Calculated properties

InGaZnO4 quenched into the amorphous state at 3 K ps⁻¹, O atom (bonded to 2 In, 1 Ga and 1 Zn; 3.60 Å from the defect) at an O vacancy (charge 0; the missing O was bonded to 3 In and 1 Zn; nearest metals Zn at 1.7 Å, In at 1.8 Å, In at 2.6 Å, In at 3.1 Å and In at 3.3 Å) by LAK on r²SCAN geometries (remark: such values missed their lab check; a learned potential made the glass) => NQCC C_Q for ¹⁷O 1.44 MHz
aqueous-phase [Co(C2H2N3)(H2O)5]+, octahedral, quartet, ligand bound by 1 ring N; ligand, in any protonation state: 1,2,3-triazole by ωB97M-V/SMD//B3LYP-D4 with no outer waters => Wiberg bond index between Co and the ring N of the ligand 0.25, Wiberg index of the cobalt–water bond 0.15
H-terminated In0.25Ga0.75N(0001) apart from the reaction site, reaction CH3* + H* → CH4(g) (recombinative desorption) at two neighbouring top atoms (Ga-CH3 and Ga-H), H on 3 of every 4 surface atoms, 1.11 nm² slab cell by HSE06-D3(BJ)//r²SCAN+rVV10 (remark: not checked against measurements; one random arrangement of the alloy) => ΔE_rxn (separated products) 2.19 eV, ΔE(ads. products), pre-desorption reaction energy 1.88 eV, E_des (product) 0.30 eV
TaCl5 on an initially clean (110) surface of NiAl, non-dissociative adsorption, θ = 1.08 nm⁻² by r²SCAN+rVV10 => shortest Cl(adsorbate)-Al(surface) bond length 2.41 Å, shortest Ta(adsorbate)-Ni(surface) bond length 2.41 Å, largest Δr(Ta–Cl) upon adsorption 0.177 Å